{"formula": "MnFe2Co3", "sg": "C2/m", "xc": "DFT-r2SCAN", "volume [Å³ per atom]": 11.6}